Computed values

Crystal, System, Functional, Remark, Result
amorphous SiO2 with 4.1 OH per nm², "reaction C4H10O3P* + H2 → BuPO3H2 + H* at a full inhibitor layer of butylphosphonic acid (bound by BuPO3H2 + OH* → PC4H10O3* + H2O; 3.4 per nm²), 1.45 nm² cell", HSE06-D3(BJ)//r2SCAN+rVV10, r2SCAN+rVV10 missed its lab check on layers' densities and losses; one patch of a glass that a learned potential made; the slab has a lower form, "barrier height measured from the adsorbed state 1.46 eV; E_TS relative to the separated reactants 1.32 eV; final-state energy with products adsorbed, relative to reactants at infinite separation 0.42 eV; overall reaction energy, separated reactants to separated products 1.84 eV; product desorption energy 1.42 eV"
amorphous InGaZnO₄ with a low mass density of 5.24 g cm⁻³, "O atom (bonded to 2 In, 1 Ga and 1 Zn; 3.44 Å from the defect) at interstitial H (charge -1; as H on metal; nearest metals Zn at 1.8 Å, In at 1.9 Å, In at 2.8 Å, Ga at 2.8 Å and In at 3.1 Å)", LAK on r2SCAN geometries, "such values missed their lab check; a learned potential made the glass; usually not the lowest form at this charge; the sign means little, as η is near 1", C_Q(¹⁷O) -1.93 MHz
amorphous HfO2 with 6.7 OH per nm², "reaction [C2F3O2]* + HfCp(NMe2)3 → NMe2* + [C2F3O2]Hf(C5H5)(NMe2)2* (HfCp(NMe2)3 = (cyclopentadienyl)tris(dimethylamido)hafnium) at a full inhibitor layer of CF3COOH (bound by CF3COOH + OH* → C2O2F3* + H2O; 4.2 per nm²), 1.19 nm² cell, gas at 10 Pa", transition-state theory on rev-vdW-DF2//r2SCAN+rVV10, not checked against measurements; an unconfirmed saddle; one patch of a glass that a learned potential made; with estimated vibrations, "Arrhenius activation energy E_a with the adsorbed state as initial state, T = 250 °C 1.46 eV; log10 of the surface reaction rate constant relative to the adsorbed state, k in s⁻¹, T = 250 °C -3.4; base-10 logarithm of the reverse rate coefficient in s⁻¹ at 250 °C 3.8; log10 of the site-normalised forward rate (s⁻¹) at 250 °C, reverse step neglected -14.3"
bare Mo(110), "reaction MoO2Cl2 → MoOCl2* + O* at a full inhibitor layer of ethanol (bound by EtOH → C2H5O* + ½ H2; 5.9 per nm²), 1.54 nm² cell, gas at 10 Pa", transition-state theory on rev-vdW-DF2//r2SCAN+rVV10, "not checked against measurements; from a constrained structure, not a true saddle; the adsorbed precursor is ionized, so this holds only at about one per cell; the inhibitors move aside, over an unknown barrier; the rate leaves out the wait in a deeper state, so may be far too fast; the top may be a constrained point on the way into the layer; with estimated vibrations", "log10(net TOF / s⁻¹) at 250 °C, without competing reactions 3.9; log10(net TOF / s⁻¹) at 400 °C, without competing reactions 3.2; log10(net TOF / s⁻¹) at 550 °C, without competing reactions 2.6"
Ta substituting for Al at the Σ5 (210)[001] symmetric tilt grain boundary in L12 Al3Sc, 2.68 solute atoms per nm², r2SCAN + Landauer transport, this method missed its lab check on pure metals' clean boundaries; may not be converged, "additional specific resistance due to the solute 1.15 fΩ m²; areal resistance 2.69 fΩ m²; ⟨R⟩, average electron reflection probability 60.7 %; area-normalized Landauer conductance 0.2261 ×10¹⁵ S/m²"
reaction Ru(Me-amd)2(CO)2* → Ru(CH3NC(CH2)NCH3)(Me-amd)(CO)2* + H* on Ru(10-11), "Me-amd: N,N'-dimethylacetamidinate", harmonic transition-state theory on RPBE//rev-vdW-DF2, -, "log10 of the forward rate coefficient in s⁻¹ at 200 °C 10.4; log10 of the forward rate coefficient in s⁻¹ at 300 °C 10.9; log10 of the forward rate coefficient in s⁻¹ at 400 °C 11.3; lg(k_rev/s⁻¹) at 300 °C, site-normalised, unit coverages 10.0; common logarithm of the reaction probability per molecule striking the surface from the gas at 300 °C -2.6"